Computed values

With r2SCAN+rVV10, we obtain for thallium neodymium holmium sulfide (Tl3Nd2HoS6) [C2/m, No. 12] an avg. Bader charge (Tl) of 0.61 e, an avg. Bader charge (Nd) of 1.94 e, an avg. Bader charge (Ho) of 1.95 e and an avg. Bader charge (S) of -1.28 e. Calculations on YSc5Ru4 [P4/mmm] with DFT-r2SCAN yield an elastic stiffness C11 of 218 GPa, an elastic stiffness C12 of 55.5 GPa, an elastic stiffness C13 of 56.3 GPa, an elastic stiffness C33 of 157 GPa, an elastic stiffness C44 of 34.9 GPa and an elastic stiffness C66 of 29.3 GPa. Calculations on Tl3Tb2DySe6 [C2/m] with DFT-HSE06 (remark: 4f levels left out) yield a theoretical minimum direct energy gap of 2.23 eV, a theoretical band gap including spin-orbit coupling of 1.65 eV and a theoretical smallest direct gap including spin–orbit coupling (SOC) of 1.99 eV. Calculations on SrSiP2 [I-42d, No. 122] with DFT-r2SCAN yield an E_hull of 15 meV per atom, an atomization energy per atom of 4.14 eV atom⁻¹ and a mass density of 3.21 g/cc. Calculations on hafnium tin germanide (Hf5SnGe2) [I4/mcm, No. 140] with DFT-r2SCAN yield an Im ε_inter at ħω = 3 eV of 13 and an Im ε_inter at ħω = 5 eV of 11. With DFT-r2SCAN, we obtain for Mg7Mn intermetallic [P-6m2, No. 187] a shortest Mg–Mg distance of 3.06 angstrom and a closest Mg–Mn contact distance of 3.07 angstrom. Calculations on C15H13NO3 [P-1, No. 2] with r2SCAN+rVV10 yield a volume of 9.0 Å³ per atom. Calculations on YSc3O6 [P21/m] with DFT-r2SCAN yield an avg. Bader charge (Y) of 2.19 e, an avg. Bader charge (Sc) of 2.08 e and an avg. Bader charge (O) of -1.41 e. With DFT-r2SCAN, we obtain for Ga2Cu2SeS3 [C2, No. 5] a B/G of 2.18, a longitudinal acoustic velocity of 5.26 km s⁻¹, a transverse elastic wave velocity vt of 2.81 km s⁻¹, an average speed of sound of 3.14 km s⁻¹, a θD of 348 K and a minimum lattice contribution to the thermal conductivity of 0.84 W/(m·K). With DFT-r2SCAN, we obtain for BaCuZn intermetallic [C2/m, No. 12] a reflectance at 450 nm of 46 %, a reflectance at 550 nm of 60 %, a reflectance at 633 nm of 62 % and a reflectance at 650 nm of 62 %. With DFT-r2SCAN, we obtain for ordered SrMg2.5Zn2.5 [Pmmm, No. 47] a volume of 22.2 Å³ per atom. Calculations on copper gallium rhodium oxide (CuGaRhO4) [Imma, No. 74] with r2SCAN+U yield a Rh 4d orbital occupancy per atom of 7.3, a centre of gravity of the occupied Rh 4d states with respect to the top of the valence band of -2.26 eV, an O 2p orbital occupancy per atom of 5.0 and a centre of gravity of the occupied O 2p states with respect to the top of the valence band of -4.18 eV. Calculations on calcium aluminum nitride (Ca6Al2N) [I4/mmm, No. 139] with DFT-r2SCAN yield a m(Al) of 0.16 μB. Calculations on rubidium copper thorium selenide (Rb2Cu2ThSe4) [C2/m, No. 12] with r2SCAN+SOC yield a spin-splitting energy ΔE (VB) of 0.00 meV, an α (VB spin splitting) of 0.00 eV Å, a conduction-band spin splitting Δc of 0.00 meV and a spin-splitting strength α in the conduction band of 0.00 eV Å. Calculations on rubidium europium beryllium fluoride (RbEuBeF6) [P2_1/m, No. 11] with DFT-r2SCAN yield a Rb 4p orbital occupancy per atom of 5.9, a centre of gravity of the occupied Rb 4p states with respect to the top of the valence band of -7.59 eV, a Eu 5d orbital occupancy per atom of 1.0, a centre of gravity of the occupied Eu 5d states with respect to the top of the valence band of -3.24 eV, a Eu 4f orbital occupancy per atom of 6.1 and a centre of gravity of the occupied Eu 4f states with respect to the top of the valence band of -0.48 eV. With DFT-r2SCAN, we obtain for CrCu7 [Fm-3m] a magnetic moment per atom of 0.53 μB per atom. Calculations on YHfSn intermetallic [P4/nmm, No. 129] with DFT-r2SCAN yield an Y 4d partial density of states at the Fermi level per eV per Y atom of 0.50, a Hf 5d partial density of states at the Fermi level per eV per Hf atom of 0.94, a Sn 5s partial density of states at the Fermi level per eV per Sn atom of 0.007 and a Sn 5p partial density of states at the Fermi level per eV per Sn atom of 0.16. With DFT-r2SCAN, we obtain for Y2PtCu3Ga4 [P-4m2] an Y 4d orbital occupancy per atom of 2.1, an yttrium 4d band centre (filled states only, Fermi level at zero) of -2.44 eV, a Pt 5d orbital occupancy per atom of 9.0, a platinum 5d band centre (filled states only, Fermi level at zero) of -3.70 eV, a Cu 3d orbital occupancy per atom of 9.7 and a copper 3d band centre (filled states only, Fermi level at zero) of -3.47 eV. With DFT-r2SCAN, we obtain for CaRh2Al8 [Pbam] a ΔEf of -0.64 eV atom⁻¹. With r2SCAN+U, we obtain for orthorhombic VCuLiO4 a Curie–Weiss temperature of 10 K. Experimentally, VCuLiO4 (Imma) has a Curie-Weiss temperature of -15 K (orthorhombically distorted inverse spinel). Calculations on Mg2PdPt [I4/mmm] with DFT-r2SCAN yield an avg. Bader charge (Mg) of 1.60 e, an avg. Bader charge (Pd) of -1.20 e and an avg. Bader charge (Pt) of -2.01 e. Calculations on La2AsSe [I4_1/amd, No. 141] with r2SCAN+rVV10 yield a modulus of rigidity of 42.5 GPa, an E-modulus of 107 GPa, a Poisson's coefficient ν of 0.26, a mass density of 6.23 g/cc, a bulk modulus −V(∂P/∂V) of 74.1 GPa and an AU of 1.5. With r2SCAN+rVV10, we obtain for Ba2SrSbN [P4/mmm] a principal EFG component Vzz at the Ba site of -30.7 ×10²¹ V/m², an asymmetry parameter of the electric field gradient at Ba of 0.02, a modulus of the barium nuclear quadrupole coupling e²Qq/h of 175 MHz, a max. NQR freq. (Ba) of 87.5 MHz, a principal EFG component Vzz at the Sr site of -21.7 ×10²¹ V/m² and an asymmetry parameter of the electric field gradient at Sr of 0.00. With DFT-r2SCAN, we obtain for yttrium vanadium silicide (YV2Si2) [I4/mmm, No. 139] an Y 4d partial density of states at the Fermi level per eV per Y atom of 0.41, a V 3d partial density of states at the Fermi level per eV per V atom of 0.62 and a Si 3p partial density of states at the Fermi level per eV per Si atom of 0.062. Calculations on cesium potassium calcium chloride (Cs2KCa2Cl7) [I4/mmm, No. 139] with DFT-HSE06 yield a theoretical minimum direct energy gap of 6.60 eV and a theoretical band gap including spin-orbit coupling of 6.39 eV. Calculations on TlUBr4 [C2/c] with r2SCAN+U yield a depth of the opposite-spin VBM below the overall VBM of 1.44 eV and an energy of the other spin channel's band edge above the conduction band minimum of 1.20 eV. With DFT-r2SCAN, we obtain for MnPt6In [P4/mmm] an In 5p orbital occupancy per atom of 2.1 and an indium 5p band centre (filled states only, Fermi level at zero) of -4.79 eV. Calculations on Y4MgCr3O12 [P-1] with r2SCAN+U yield a hydrostatic pressure coefficient of the energy gap of -11.9 meV/GPa, a theoretical band-gap deformation potential dE_g/d ln V of 2.28 eV, a theoretical logarithmic volume derivative of the minimum direct bandgap of 2.33 eV, a logarithmic volume derivative of the magnetic moment of 0.26 and a bulk modulus −V(∂P/∂V) of 192 GPa. Calculations on Ac2O2Te [I4/mmm, No. 139] with DFT-r2SCAN yield a me* (∥ ab) of 0.34 m₀ and an effective mass of electrons along the crystallographic c axis of 1.2 m₀. Calculations on silver platinum oxide (Ag2PtO4) [C2/m, No. 12] with DFT-r2SCAN yield a volume of 12.9 Å³ per atom. Calculations on silver palladium fluoride (AgPdF4) [P2_1/c, No. 14] with DFT-r2SCAN yield a hydrostatic pressure coefficient of the energy gap of -14.8 meV/GPa, a theoretical band-gap deformation potential dE_g/d ln V of 0.81 eV, a theoretical logarithmic volume derivative of the minimum direct bandgap of 0.81 eV, a logarithmic volume derivative of the magnetic moment of -0.45 and a bulk modulus −V(∂P/∂V) of 54.4 GPa. Calculations on Zr6Al2S [P21/c] with DFT-r2SCAN yield a ΔEf of -0.59 eV atom⁻¹.